Computed values

When Bi2Ba4Te (No. 122) is calculated with r²SCAN+rVV10, the mean atomic volume is 41.9 Å³/atom.
We ran r2SCAN on AlGaRe (No. 107) and found that its largest atomic magnetic moment is 0.52 μ_B, its saturation magnetic polarisation J_s is 0.21 T, its abs(P(E_F)) is 33 % and its energy advantage of parallel spin alignment over the best alternative arrangement is 33.2 meV per magnetic atom.